First-principles data

| crystal | system | functional | remark | result |
|---|---|---|---|---|
| a-HfO2 with a surface OH coverage of 6.7 per nm² | H2O adsorbed on a full inhibitor layer of HCOOH (bound by HCOOH + OH* → CHO2* + H2O; 6.7 per nm²), lateral cell area 1.19 nm², under 10 Pa of gas | transition-state theory on ωB97M-V//r2SCAN+rVV10 | r2SCAN+rVV10 missed its lab check on layers' densities and losses; one patch of a glass that a learned potential made | log10(θ) at adsorption-desorption equilibrium for the intact molecule, 250 °C, reactions ignored -6.0 |
| pristine W(110) | reaction [C4H9S]* + SiH2I2 → I* + [C4H9S]SiH2I* at a full inhibitor layer of butanethiol (bound by BuSH → C4H9S* + ½ H2; 6.1 per nm²), less one molecule per cell,, lateral cell area 1.48 nm², under 10 Pa of gas | transition-state theory on rev-vdW-DF2//r2SCAN+rVV10 | not checked against measurements; a product has no bond to the surface, and might desorb; from a constrained structure, not a true saddle; other bonds change too; the reference layer relaxed to a lower form; the top may be a constrained point on the way into the layer; with estimated vibrations | log10 of the site-normalized net reaction rate in s⁻¹ at 250 °C, with competing channels neglected 1.4; log10 of the site-normalized net reaction rate in s⁻¹ at 400 °C, with competing channels neglected 1.1; log10 of the site-normalized net reaction rate in s⁻¹ at 550 °C, with competing channels neglected 0.8 |
| pristine Rh(111) | bis(ethylcyclopentadienyl)ruthenium adsorbed, lateral cell area 0.99 nm², under 10 Pa of gas | transition-state theory on optB88-vdW//r2SCAN+rVV10 | not checked against measurements; crowded by its periodic images; its electronic state is in doubt; r2SCAN+rVV10's magnetism here may be an artefact; the adsorbed molecule has a nearly broken bond | log10(θ) at adsorption-desorption equilibrium for the intact molecule, 250 °C, reactions ignored 0.0 |
| pristine Ru(0001) | reaction HfCl4 → HfCl3* + Cl* at a full inhibitor layer of butylsilane (bound by SiH3(nBu) → SiC4H10* + H2; 6.3 per nm²), less one molecule per cell,, 1.57 nm² of surface per supercell | r2SCAN+rVV10 | not checked against measurements; the inhibitors move aside, over an unknown barrier; the reference layer relaxed to a lower form | reaction energy from the separated reactants to the adsorbed products 0.49 eV |
| O-precovered Mo(110) (θ = 0.5 ML, threefold hollows, 2×1 structure) | reaction Ru(EtCp)2 → C14H17Ru* + H* (by C-H scission, on the surface's metal atoms; Ru(EtCp)2 = bis(ethylcyclopentadienyl)ruthenium), 1.12 nm² of surface per supercell | RPBE//r2SCAN+rVV10 | not checked against measurements | reaction energy from the separated reactants to the adsorbed products 1.10 eV |
| hexagonal-phase La2O3(0001) hydroxylated to 10.0 OH groups/nm² | HfCl4 adsorbed on a full inhibitor layer of aniline (bound by aniline + OH* → C6H6N* + H2O; 3.3 per nm²), 1.20 nm² of surface per supercell | r2SCAN+rVV10 | not checked against measurements; the slab has a lower form; the surface has many forms, and lower ones may exist | E_ads of the molecule (negative = bound) -0.75 eV |
| disordered RuO2 layer on Ru(0001), with 3.8 OH per nm² (a model of ruthenium's native oxide) | H2O adsorbed on a full inhibitor layer of aniline (bound by aniline + OH* → C6H6N* + H2O; 3.8 per nm²), 1.57 nm² cell | r2SCAN+rVV10 | this method missed its lab check on layers' densities and losses; its electronic state is in doubt; one patch of a glass that a learned potential made | E_ads of the molecule (negative = bound) -1.26 eV |
| Si(100)-(2×1), with one H on each dimer atom, carrying the product of Si-H* + MoCp2H2 → Si-MoH2(C5H5)* + CpH | H2 adsorbed, 1.18 nm² cell, gas at 10 Pa | transition-state theory on rev-vdW-DF2//r2SCAN+rVV10 | not checked against measurements; the precursor's own reaction is doubtful | log10(θ) at adsorption-desorption equilibrium for the intact molecule, 250 °C, reactions ignored -6.3 |
| amorphous SiO2 with 4.1 F per nm² | reaction Hf(NEtMe)4 → Hf(NEtMe)3* + NEtMe* (opening one of the surface's Si-O bonds; Hf(NEtMe)4 = tetrakis(ethylmethylamido)hafnium), 1.45 nm² cell | optB88-vdW//r2SCAN+rVV10 | not checked against measurements; one patch of a glass that a learned potential made; the slab has a lower form | reaction energy before product desorption, relative to the separated reactants, with the surface annealed -2.03 eV |
| a-Si3N4 (F: 4.3 nm⁻², NH: 4.3 nm⁻²) | reaction F* + Hf(NEtMe)4 → NEtMe* + HfF(NEtMe)3 (Hf(NEtMe)4 = tetrakis(ethylmethylamido)hafnium), 1.16 nm² of surface per supercell | rev-vdW-DF2//r2SCAN+rVV10 | r2SCAN+rVV10 missed its lab check on barriers; crowded by its periodic images; its edge-sharing tetrahedra may be unusually reactive; one patch of a glass that a learned potential made; the slab has a lower form | Ea from the adsorbed state 0.95 eV; TS energy relative to separated reactants -0.15 eV |
| clean TiN(100) surface | reaction [C8H17O3P]H* + MoCl5 → [C8H17O3P]MoCl4* + HCl at a full inhibitor layer of octylphosphonic acid (bound by OctPO3H2 → PC8H18O3* + ½ H2; 5.0 per nm²), lateral cell area 1.78 nm², under 10 Pa of gas | transition-state theory on rev-vdW-DF2//r2SCAN+rVV10 | not checked against measurements; a higher saddle may lie on the way; the adsorbed precursor is ionized, so this holds only at about one per cell; with estimated vibrations | log10 of the site-normalized net reaction rate in s⁻¹ at 250 °C, with competing channels neglected -12.0; log10 of the site-normalized net reaction rate in s⁻¹ at 400 °C, with competing channels neglected -9.9; log10 of the site-normalized net reaction rate in s⁻¹ at 550 °C, with competing channels neglected -8.4 |
| pristine Cu(111) | tetrakis(dimethylamido)hafnium adsorbed on a full inhibitor layer of isopropanol (bound by iPrOH → C3H7O* + ½ H2; 3.4 per nm²), lateral cell area 1.48 nm², under 10 Pa of gas | transition-state theory on optB88-vdW//r2SCAN+rVV10 | not checked against measurements; with estimated vibrations | log10(θ) at adsorption-desorption equilibrium for the intact molecule, 250 °C, reactions ignored -8.1 |
| OH-terminated a-WO3 (4.1 OH/nm²) as a model for tungsten native oxide | MoO2Cl2 adsorbed on a full inhibitor layer of 3-hexyne (bound by hexyne + H* → C6H11*; 2.7 per nm²), less one molecule per cell,, 1.46 nm² of surface per supercell | rev-vdW-DF2//r2SCAN+rVV10 | not checked against measurements; one patch of a glass that a learned potential made | E_ads of the molecule (negative = bound) -0.45 eV |
| bare Ir(111) versus methylated amorphous SiO2 (a model of SiOCH), with 2.8 Si-CH3 and 1.4 OH per nm² | initial uptake of bis(ethylcyclopentadienyl)ruthenium with no inhibitor, precursor pressure of 10 Pa | transition-state theory on optB88-vdW//r2SCAN+rVV10 (no better than guessing on published processes) | r2SCAN+rVV10 missed its lab check on sticking probabilities; first steps on ideal surfaces, not a film's selectivity; one patch of a glass that a learned potential made; the slab may have a lower form; this approach missed its lab check on selectivity; uptake on Ir(111) may be too high; uptake on SiOCH may be too high | lg of the substrate-to-substrate uptake rate ratio, Ir(111) divided by SiOCH, T = 250 °C 14.7; lg of the substrate-to-substrate uptake rate ratio, Ir(111) divided by SiOCH, T = 350 °C 12.4 |
| a-Al2O3 with a surface OH coverage of 7.2 per nm² | reaction O-[C4H12NSi]* + WF6 → O-WF5* + [C4H12NSi]F at a full inhibitor layer of bis(dimethylamino)dimethylsilane (bound by SiMe2(NMe2)2 + H* → SiC4H12N* + C2H7N; 1.8 per nm²), lateral cell area 1.11 nm², under 10 Pa of gas | transition-state theory on rev-vdW-DF2//r2SCAN+rVV10 | not checked against measurements; an unconfirmed saddle; one patch of a glass that a learned potential made; the slab has a lower form; with estimated vibrations | log10 of the site-normalized net reaction rate in s⁻¹ at 400 °C, with competing channels neglected -9.8; log10 of the site-normalized net reaction rate in s⁻¹ at 550 °C, with competing channels neglected -8.1 |